Computed values

Cu2GeMgSe4 (space group I-42m) by PBEsol (remark: without LO-TO splitting) → ω_max(Γ) 285 cm^-1
AuCuRhZn (space group F-43m) by PBEsol (remark: without LO-TO splitting) → ω_max(Γ) 210 cm^-1
Sr3SeTe2 (space group Immm) by SevenNet-l3i5 (machine-learned potential) (remark: without LO-TO splitting) → ω_max(Γ) 118 cm^-1
Ca2GaIr2 (space group Immm) by PET-OMAD-S (machine-learned potential) (remark: without LO-TO splitting) → ω_max(Γ) 233 cm^-1
Hf6MnZn5 (space group Immm) by PBEsol (remark: without LO-TO splitting) → ω_max(Γ) 213 cm^-1
Au2Ba3Ge4 (space group C2/m) by PET-OMat-S (machine-learned potential) (remark: without LO-TO splitting) → ω_max(Γ) 208 cm^-1
InY2Zn (space group P4/mmm) by PET-MAD-S 1.6 (machine-learned potential) (remark: without LO-TO splitting) → ω_max(Γ) 152 cm^-1
Ag2Nb3Se6Te (space group Amm2) by PBEsol (remark: without LO-TO splitting) → ω_max(Γ) 339 cm^-1
MgLa3Y2 (space group P4/mmm) by PBEsol (remark: without LO-TO splitting) → ω_max(Γ) 197 cm^-1
Ni7Ti6 (space group R-3m) by PBEsol (remark: without LO-TO splitting) → ω_max(Γ) 375 cm^-1
CuIrZr (space group Cmcm) by MACE-MPA-0 (machine-learned potential) (remark: without LO-TO splitting) → ω_max(Γ) 215 cm^-1
Bi2HfMgPt2 (space group I-42d) by PBEsol (remark: without LO-TO splitting) → ω_max(Γ) 222 cm^-1
Cd3Mg2Se2Te3 (space group Imm2) by PBEsol (remark: without LO-TO splitting) → ω_max(Γ) 288 cm^-1
In6Sc5Ti (space group Immm) by MACE-MPA-0 (machine-learned potential) (remark: without LO-TO splitting) → ω_max(Γ) 199 cm^-1
CdCl6CsSc (space group P312) by PET-OMat-S (machine-learned potential) (remark: without LO-TO splitting) → ω_max(Γ) 292 cm^-1
Ba2GaSe (space group Cmcm) by PET-OMAD-S (machine-learned potential) (remark: without LO-TO splitting) → ω_max(Γ) 162 cm^-1
Mg2RhSr (space group Cmcm) by PET-OMAD-S (machine-learned potential) (remark: without LO-TO splitting) → ω_max(Γ) 274 cm^-1
Al3CuRh2 (space group P4/mmm) by PET-OMat-S (machine-learned potential) (remark: without LO-TO splitting) → ω_max(Γ) 354 cm^-1
Cu2Mg3PdY3 (space group P-62m) by SevenNet-0 (machine-learned potential) (remark: without LO-TO splitting) → ω_max(Γ) 231 cm^-1
F6K2NaZn (space group Fm-3m) by PET-MAD-S 1.6 (machine-learned potential) (remark: without LO-TO splitting) → ω_max(Γ) 503 cm^-1
La4SSbSe2 (space group Imma) by PBEsol (remark: without LO-TO splitting) → ω_max(Γ) 223 cm^-1
BaGeIrO6 (space group P312) by MACE-MPA-0 (machine-learned potential) (remark: not the ground state; without LO-TO splitting) → ω_max(Γ) 645 cm^-1
Ca2HfIr3 (space group P63/mmc) by PBEsol (remark: without LO-TO splitting) → ω_max(Γ) 255 cm^-1
SrYAgSe3 (space group P21/m) by PBEsol (remark: without LO-TO splitting) → ω_max(Γ) 201 cm^-1
Pd3Sc2Y (space group P4/mmm) by PBEsol (remark: without LO-TO splitting) → ω_max(Γ) 257 cm^-1
CoHf5Zn4 (space group P4/mmm) by SevenNet-l3i5 (machine-learned potential) (remark: doubtful: it relaxed to a cell whose proportions differ from the given one's by over 8%; without LO-TO splitting) → ω_max(Γ) 172 cm^-1
AlIrTaTc (space group F-43m) by PET-OMat-S (machine-learned potential) (remark: without LO-TO splitting) → ω_max(Γ) 293 cm^-1
AuMg2Sr (space group Cmcm) by MACE-MPA-0 (machine-learned potential) (remark: without LO-TO splitting) → ω_max(Γ) 221 cm^-1
Co2Fe5NiPt2 (space group P4mm) by MACE-MPA-0 (machine-learned potential) (remark: without LO-TO splitting) → ω_max(Γ) 250 cm^-1
FePt2W (space group P4/mmm) by PBEsol (remark: without LO-TO splitting) → ω_max(Γ) 245 cm^-1
Co3Ga2 (space group P4/mmm) by PBEsol (remark: without LO-TO splitting) → ω_max(Γ) 274 cm^-1
Au3O6Tl (space group C2/m) by SevenNet-0+D3(BJ) (machine-learned potential) (remark: without LO-TO splitting) → ω_max(Γ) 571 cm^-1